DFT results

cubic zinc telluride (ZnTe) [F-43m, No. 216], (001)-plane biaxial strain: +1% by DFT (PBEsol) (remark: doubtful) -> low-frequency dielectric constant 12; vs measured: unstrained ZnTe (zincblende, F-43m): static permittivity = 10.1 (single crystal, clamped)
hexagonal titanium orthosilicate (TiSiO4) [P63mc, No. 186] by MACE-MPA-0+D3(BJ) (machine-learned potential) -> formation energy per atom -3.0 eV per atom
B4 magnesium oxide, under +3.6% shear between [1-100] and [0001] by PBEsol+D3 -> effective mass of electrons 0.32 m₀
α-tungsten by revPBE -> K_0 298 GPa; vs measured: bulk modulus = 300 GPa (single crystal, from elastic constants)